Computed values

Formula  Case  Functional  Result
gaseous Ga(O2CH)2  name: bis(formato)gallium  ωB97M-V//ωB97X-D3(BJ)  gallium 4s content of the orbital containing the added electron in the rearranged negative ion 44 %; oxygen 2p content of the orbital containing the added electron in the rearranged negative ion 29 %; gallium 4p content of the orbital containing the added electron in the rearranged negative ion 19 %; ⟨r²⟩^(1/2) of the extra electron's orbital in the rearranged anion 2.0 Å
gaseous GaCpMe  name: (cyclopentadienyl)(methyl)gallium  ωB97M-V//ωB97X-D3(BJ)  gallium 4s content of the orbital containing the added electron in the rearranged negative ion 36 %; gallium 4p content of the orbital containing the added electron in the rearranged negative ion 27 %; carbon 2p content of the orbital containing the added electron in the rearranged negative ion 26 %; carbon 2s content of the orbital containing the added electron in the rearranged negative ion 4 %; fraction of the rearranged anion's excess-electron orbital lying outside the occupied free-atom shells 4 %; ⟨r²⟩^(1/2) of the extra electron's orbital in the rearranged anion 2.0 Å
gaseous Ga(C5Me5)Me  name: methyl(pentamethylcyclopentadienyl)gallium  ωB97M-V//ωB97X-D3(BJ)  gallium 4s content of the orbital containing the added electron in the rearranged negative ion 34 %; carbon 2p content of the orbital containing the added electron in the rearranged negative ion 29 %; gallium 4p content of the orbital containing the added electron in the rearranged negative ion 25 %; carbon 2s content of the orbital containing the added electron in the rearranged negative ion 5 %; ⟨r²⟩^(1/2) of the extra electron's orbital in the rearranged anion 2.1 Å